Calculated properties

- orthorhombic HfO2 in Pca21, F_O–F_O center, charge +1, spin 1/2, on the O site with 3 Hf at a mean 2.10 Å and the O site with 3 Hf at a mean 2.10 Å, about C1 symmetry, nucleus: O with 4 Hf at 2.12 to 2.22 Å, 2.12 Å from the atom with the most spin: DD-PBE0 on HSE06 geometries (remark: this charge is never the stable one; the electron may be partly the host's own) isotropic ¹⁷O hyperfine coupling a -9.89 MHz, axial ¹⁷O hyperfine coupling b (A∥ = a + 2b) -7.75 MHz, quadrupole coupling eQVzz/h of ¹⁷O 0.90 MHz, net spin on the atom (in its Voronoi cell) 0.098 electrons
- argutite (GeO2), Y_Ge center, charge +1, spin 1, about C2v symmetry, nucleus: O with 2 Ge at 1.82 Å and 1 Y at 2.11 Å, 2.88 Å from the atom with the most spin, mean of 2 alike: r2SCAN on HSE06 geometries (remark: in a test radical the isotropic part was over 25% off the all-electron value) isotropic ¹⁷O hyperfine coupling a -2.35 MHz, axial ¹⁷O hyperfine coupling b (A∥ = a + 2b) -2.04 MHz
- α-Al2O3 in R-3c, Si_Al–La_Al center, charge 0, spin 1/2, about C1 symmetry, nucleus: O with 1 Si at 1.71 Å, 2 Al at 1.83 to 1.93 Å and 1 La at 2.55 Å, 1.71 Å from the atom with the most spin: DD-PBE0 on HSE06 geometries (remark: this charge is never the stable one) isotropic ¹⁷O hyperfine coupling a -121 MHz, axial ¹⁷O hyperfine coupling b (A∥ = a + 2b) -12.6 MHz, net spin on the atom (in its Voronoi cell) 0.083 electrons
- HfZrO4 in Pc, Co on Hf's site, polar orthorhombic phase, Hf and Zr in alternate (001) planes, charge -2, spin 3/2, about C1 symmetry, nucleus: O with 1 Zr at 2.05 Å, 1 Hf at 2.07 Å and 1 Co at 2.08 Å, 2.08 Å from the atom with the most spin: DD-PBE0 on HSE06 geometries isotropic ¹⁷O hyperfine coupling a -12.0 MHz, axial ¹⁷O hyperfine coupling b (A∥ = a + 2b) -2.23 MHz, quadrupole coupling eQVzz/h of ¹⁷O 1.71 MHz, net spin on the atom (in its Voronoi cell) 0.035 electrons
- rutile TiO2 in P42/mnm, F_O–F_O center, charge +1, spin 1/2, about C1 symmetry, nucleus: O with 3 Ti at 1.86 to 2.02 Å, 2.02 Å from the atom with the most spin: DFT-HSE06 (remark: this charge is never the stable one) isotropic ¹⁷O hyperfine coupling a 6.20 MHz, axial ¹⁷O hyperfine coupling b (A∥ = a + 2b) -2.70 MHz, net spin on the atom (in its Voronoi cell) 0.015 electrons, net s spin on the atom (in its PAW sphere) -0.001 electrons, net p spin on the atom (in its PAW sphere) -0.008 electrons
- monoclinic ZrO2 in P21/c, Pb_Zr center, charge -1, spin 1/2, about C1 symmetry, nucleus: O with 3 Zr at 2.13 to 2.23 Å and 1 Pb at 2.38 Å, 2.38 Å from the atom with the most spin: r2SCAN on HSE06 geometries (remark: this charge is never the stable one; in a test radical the isotropic part was over 25% off the all-electron value) isotropic ¹⁷O hyperfine coupling a -33.3 MHz, axial ¹⁷O hyperfine coupling b (A∥ = a + 2b) -10.5 MHz